transition state for aqueous cleavage of the Sn-O bond in the Sn(OH)₃-OSn(OH)₃ cluster model of SnO₂ by OH⁻, 3 further explicit waters, etchant at 1 mol/L, hydrolysis; at this point: Sn-O breaks by B3LYP-D4/C-PCM => abs(ν_imag) 44 cm-1
third transition state in the aqueous cleavage of the Hf-O bond of Hf(OH)3-OHf(OH)3 (a cluster model of HfO2) by two HF, 3 further explicit waters, etchant at 1 mol/L, its parts already together, a path on which the metal first binds the new group; at this point: 2 H transfers by B3LYP-D4/C-PCM => abs(ν_imag) 704 cm-1
transition state of the gas-phase ligand exchange SiH2Cl2 + Si(CH3)3(N(CH3)2) → SiHCl2N(CH3)2 + SiH(CH3)3, along the singlet reaction coordinate by ωB97X-D3(BJ) => imaginary-mode wavenumber (magnitude) 173 cm-1, bond length d_Si–Si of the additional intermolecular bond between the reactants 2.80 Å, MBO of the additional inter-reactant Si–Si bond 0.20, sum of Hirshfeld charges on the atoms of the first reactant -0.16 e
transition state of the gas-phase abstraction SiH(N(CH3)2)3 + NH2 → Si(N(CH3)2)3 + NH3, doublet PES by ωB97X-D3(BJ) => imaginary-mode wavenumber (magnitude) 964 cm-1, sum of Hirshfeld charges on the atoms of the first reactant 0.11 e, net spin population (α − β) on the first reactant moiety 0.38